DFT results

ωB97M-V/SMD//B3LYP-D4 run on second transition state in the aqueous oxidation of the Si-Si bond of SiH2(OH)-Si(SiH3)(GeH3)2 (a cluster model of SiGe) by H2O2, 3 further explicit waters, etchant at 1 mol/L, multistep oxidation; at this point: 2 H transfers finished: Si-Si Wiberg bond order (bond to the leaving group) = 0.85, intrinsic atomic orbital charge on the central Si = 0.91 e, intrinsic atomic orbital charge on the leaving Si = -0.16 e
ωB97M-V/SMD//B3LYP-D4 run on the first transition state in the aqueous cleavage of the Si-Si bond of SiH2(OH)-Si(SiH3)(GeH3)2 (a cluster model of SiGe) by F⁻, 3 further explicit waters, etchant at 1 mol/L, associative path; at this point: Si-F forms finished: Si-Si Wiberg bond order (bond to the leaving group) = 0.91, intrinsic atomic orbital charge on the central Si = 0.94 e, intrinsic atomic orbital charge on the leaving Si = -0.12 e, Si-F Wiberg bond order (forming bond) = 0.17
ωB97M-V/SMD//B3LYP-D4 run on second transition state in the aqueous cleavage of the Si-Si bond of SiH(SiH3)2-SiH3 (a cluster model of silicon) by H2F3⁻, 3 further explicit waters, etchant at 1 mol/L, associative path; at this point: Si-Si breaks and 2 H transfers finished: Si-Si Wiberg bond order (bond to the leaving group) = 0.07, intrinsic atomic orbital charge on the central Si = 0.68 e, intrinsic atomic orbital charge on the leaving Si = -0.12 e
ωB97M-V/SMD//B3LYP-D4 run on second transition state in the aqueous oxidation of the Si-Si bond of Si(SiH3)(OH)2-SiH3 (a cluster model of silicon) by H2O2, 3 further explicit waters, etchant at 1 mol/L, multistep oxidation; at this point: H transfer finished: Si-Si Wiberg bond order (bond to the leaving group) = 0.88, intrinsic atomic orbital charge on the central Si = 1.10 e, intrinsic atomic orbital charge on the leaving Si = 0.29 e
ωB97M-V/SMD//B3LYP-D4 run on the first transition state in the aqueous cleavage of the Si-Si bond of Si(OH)2-Si on an edge of a ten-atom cage cut from silicon and capped with H, as on a (100) face (a cluster model of silicon) by HF, 3 further explicit waters, etchant at 1 mol/L, associative path; at this point: Si-F forms and 2 H transfers finished: Si-Si Wiberg bond order (bond to the leaving group) = 0.86, intrinsic atomic orbital charge on the central Si = 1.23 e, intrinsic atomic orbital charge on the leaving Si = -0.06 e, Si-F Wiberg bond order (forming bond) = 0.29
ωB97M-V/SMD//B3LYP-D4 run on intermediate in the aqueous oxidation of the Si-Si bond of SiH(GeH3)(SiH3)-SiH3 (a cluster model of SiGe) by HO2⁻, 3 further explicit waters, etchant at 1 mol/L, multistep oxidation; at this point: with the bond whole finished: Si-Si Wiberg bond order (bond to the leaving group) = 0.91, intrinsic atomic orbital charge on the central Si = 0.01 e, intrinsic atomic orbital charge on the leaving Si = 0.55 e
ωB97M-V/SMD//B3LYP-D4 run on the second transition state in the aqueous oxidation of the Si-Si bond of Si(OH)3-SiH3 (a cluster model of silicon) by HO2⁻, 3 further explicit waters, etchant at 1 mol/L, multistep oxidation; at this point: Si-O forms, Si-Si breaks, O-O breaks and H transfer finished: Si-Si Wiberg bond order (bond to the leaving group) = 0.61, intrinsic atomic orbital charge on the central Si = 1.64 e, intrinsic atomic orbital charge on the leaving Si = 0.22 e
ωB97M-V/SMD//B3LYP-D4 run on the second transition state in the aqueous cleavage of the Si-Si bond of Si(SiH3)(OH)F-SiH3 (a cluster model of silicon) by OH⁻, 3 further explicit waters, etchant at 1 mol/L, associative path; at this point: Si-Si breaks finished: Si-Si Wiberg bond order (bond to the leaving group) = 0.24, intrinsic atomic orbital charge on the central Si = 1.50 e, intrinsic atomic orbital charge on the leaving Si = -0.23 e
ωB97M-V/SMD//B3LYP-D4 run on the intermediate in the aqueous oxidation of the Si-Si bond of SiH2-SiH2 in the ring SiH2(SiH2)5 (a cluster model of amorphous silicon) by HO2⁻, 3 further explicit waters, etchant at 1 mol/L, multistep oxidation; at this point: adduct finished: Si-Si Wiberg bond order (bond to the leaving group) = 0.91, intrinsic atomic orbital charge on the central Si = 0.54 e, intrinsic atomic orbital charge on the leaving Si = 0.14 e, Si-O Wiberg bond order (new bond) = 0.39
ωB97M-V/SMD//B3LYP-D4 run on intermediate in the aqueous oxidation of the Si-Si bond of SiH2(OH)-SiH2OH (a cluster model of silicon) by peracetic acid, 3 further explicit waters, etchant at 1 mol/L, multistep oxidation; at this point: adduct finished: Si-Si Wiberg bond order (bond to the leaving group) = 0.88, intrinsic atomic orbital charge on the central Si = 0.88 e, intrinsic atomic orbital charge on the leaving Si = 0.76 e
ωB97M-V/SMD//B3LYP-D4 run on solute SiH(GeH3)(SiH3)-SiH3 in liquid H2O, unreacted, with the bond to be attacked shown as a dash finished: Si-Si Wiberg bond order (bond to the leaving group) = 1, intrinsic atomic orbital charge on the central Si = 0.04 e, intrinsic atomic orbital charge on the leaving Si = 0.41 e, HOMO energy = -9.611 eV, LUMO energy (may be a diffuse state) = 1.115 eV
ωB97M-V/SMD//B3LYP-D4 run on the second transition state in the aqueous cleavage of the Si-Si bond of Si(SiH3)(OH)2-SiH3 (a cluster model of silicon) by HO2⁻ (keeping its O-O bond), 3 further explicit waters, etchant at 1 mol/L, associative path; at this point: Si-Si breaks and H transfer finished: Si-Si Wiberg bond order (bond to the leaving group) = 0.15, intrinsic atomic orbital charge on the central Si = 1.46 e, intrinsic atomic orbital charge on the leaving Si = -0.28 e
ωB97M-V/SMD//B3LYP-D4 run on first transition state in the aqueous cleavage of the Si-Si bond of Si(SiH3)(OH)2-SiH3 (a cluster model of silicon) by water (helped by ethylenediamine), 3 further explicit waters, etchant at 1 mol/L, associative path; at this point: Si-O forms and 2 H transfers finished: Si-Si Wiberg bond order (bond to the leaving group) = 0.91, intrinsic atomic orbital charge on the central Si = 1.09 e, intrinsic atomic orbital charge on the leaving Si = 0.32 e, Si-O Wiberg bond order (forming bond) = 0.18
ωB97M-V/SMD//B3LYP-D4 run on the first transition state in the aqueous cleavage of the Si-Si bond of Si(GeH3)(SiH3)(OH)-SiH3 (a cluster model of SiGe) by F⁻, 3 further explicit waters, etchant at 1 mol/L, associative path; at this point: Si-F forms finished: Si-Si Wiberg bond order (bond to the leaving group) = 0.94, intrinsic atomic orbital charge on the central Si = 0.65 e, intrinsic atomic orbital charge on the leaving Si = 0.36 e, Si-F Wiberg bond order (forming bond) = 0.16
ωB97M-V/SMD//B3LYP-D4 run on first intermediate in the aqueous cleavage of the Si-Si bond of Si(SiH3)(PH2)(OH)-SiH3 (a cluster model of silicon with phosphorus) by F⁻, 3 further explicit waters, etchant at 1 mol/L, associative path; at this point: adduct finished: Si-Si Wiberg bond order (bond to the leaving group) = 0.92, intrinsic atomic orbital charge on the central Si = 0.86 e, intrinsic atomic orbital charge on the leaving Si = 0.31 e, Si-F Wiberg bond order (new bond) = 0.35
ωB97M-V/SMD//B3LYP-D4 run on first intermediate in the aqueous cleavage of the Si-Si bond of Si(OH)3-SiH3 (a cluster model of silicon) by HF, 4 further explicit waters, etchant at 1 mol/L, associative path; at this point: adduct finished: Si-Si Wiberg bond order (bond to the leaving group) = 0.87, intrinsic atomic orbital charge on the central Si = 1.57 e, intrinsic atomic orbital charge on the leaving Si = 0.26 e, Si-F Wiberg bond order (new bond) = 0.45